intermediate of Si-Ge bond oxidation by H₂O₂ in water, computed on the SiF₃-Ge(GeH₃)₃ cluster model of SiGe, 3 further explicit waters, etchant at 1 mol/L, multistep oxidation; at this point: adduct / B3LYP-D4/C-PCM / Si–Ge distance to the leaving group: 2.409 angstrom / Si–O bond distance (new bond): 1.799 angstrom / bond angle between the newly attached and departing groups: 86 deg
first intermediate in the cleavage of the Si–Ge bond of the SiGe cluster model Si(GeH₃)(OH)₂-GeH₃ by OH⁻ in water, 2 further explicit waters, etchant at 1 mol/L, associative path; at this point: adduct / B3LYP-D4/C-PCM / Si–Ge distance to the leaving group: 2.609 angstrom
second intermediate in the aqueous cleavage of the Si-Ge bond of Si(GeH₃)₂(OH)-GeH₃ (a cluster model of SiGe) by HF with H₃O⁺, 3 further explicit waters, etchant at 1 mol/L, its parts already together, associative path; at this point: with the bond broken and a new group on the center / B3LYP-D4/C-PCM / Si–Ge distance to the leaving group: 4.175 angstrom / Si–F bond distance (new bond): 1.663 angstrom / bond angle between the newly attached and departing groups: 88 deg
gaseous Si(GeH3)(NMe2)3⁺, doublet, cation of: tris(dimethylamino)(germyl)silane / ωB97X-D3(BJ) / Si–Ge separation: 2.524 angstrom / centre-to-ligand Si–N distance: 1.686 angstrom / minimum bond angle θ(Ge–Si–N): 101 deg / max. bond angle Ge-Si-N: 102 deg / N–Si–N valence angle: 116 deg
second saddle point on the aqueous HO₂⁻ oxidation pathway of the Si-Ge bond of SiH₂(GeH₃)-GeH₃, a cluster model of SiGe, 4 further explicit waters, etchant at 1 mol/L, multistep oxidation; at this point: Ge-O forms, Si-Ge breaks, O-O breaks and H transfer / B3LYP-D4/C-PCM / Si–Ge distance to the leaving group: 2.606 angstrom / imaginary frequency magnitude: 345 1/cm
third transition state in the aqueous cleavage of the Si-Ge bond of SiH-Ge at a corner of a ten-atom cage cut from silicon and capped with H, as on a (111) face, with Si elsewhere (a cluster model of SiGe) by water, 3 further explicit waters, in pure water, associative path; at this point: 2 H transfers / B3LYP-D4/C-PCM / Si–Ge distance to the leaving group: 4.133 angstrom / imaginary frequency magnitude: 860 1/cm
first saddle point along the reaction coordinate for Si–Ge cleavage by HF₂⁻ in water (SiGe modeled as a SiH₂(GeH₃)-GeH₃ cluster), 1 further explicit water, etchant at 1 mol/L, associative path; at this point: Si-F forms / B3LYP-D4/C-PCM / Si–Ge distance to the leaving group: 2.388 angstrom / imaginary frequency magnitude: 116 1/cm / length of the partially formed Si-F bond: 2.213 angstrom / attack angle relative to the bond to the leaving group: 80 deg
the first intermediate in the aqueous cleavage of the Si-Ge bond of SiF3-Ge(SiH3)3 (a cluster model of SiGe) by F⁻, 3 further explicit waters, etchant at 1 mol/L, associative path; at this point: adduct / B3LYP-D4/C-PCM / Si–Ge distance to the leaving group: 2.393 angstrom
the first intermediate in the aqueous cleavage of the Si-Ge bond of Si(OH)3-GeH3 (a cluster model of SiGe) by OH⁻ with N(CH3)4⁺, 3 further explicit waters, etchant at 1 mol/L, its parts already together, associative path; at this point: adduct / B3LYP-D4/C-PCM / Si–Ge distance to the leaving group: 2.586 angstrom
the second intermediate in the aqueous cleavage of the Si-Ge bond of Si(GeH3)(OH)2-GeH3 (a cluster model of SiGe) by HF, 6 further explicit waters, etchant at 1 mol/L, associative path; at this point: with the bond broken and a new group on the center / B3LYP-D4/C-PCM / Si–Ge distance to the leaving group: 4.100 angstrom / Si–F bond distance (new bond): 1.620 angstrom / bond angle between the newly attached and departing groups: 152 deg
first activated complex in the rupture of the Si–Ge linkage of SiH₃-GeH₃ (cluster representing SiGe) by H2O with the participation of NH₃ in the aqueous phase, 3 further explicit waters, etchant at 1 mol/L, direct path with no adduct; at this point: Si-O forms, Si-Ge breaks and H transfer / B3LYP-D4/C-PCM / Si–Ge distance to the leaving group: 2.551 angstrom / imaginary frequency magnitude: 796 1/cm / length of the partially formed Si-O bond: 1.929 angstrom / attack angle relative to the bond to the leaving group: 177 deg
TS3 for Si–Ge bond cleavage in SiH(GeH₃)(OH)-GeH₃ (SiGe cluster model) by aqueous NH₂O⁻, 3 further explicit waters, etchant at 1 mol/L, associative path; at this point: H transfer / B3LYP-D4/C-PCM / Si–Ge distance to the leaving group: 4.133 angstrom / imaginary frequency magnitude: 1400 1/cm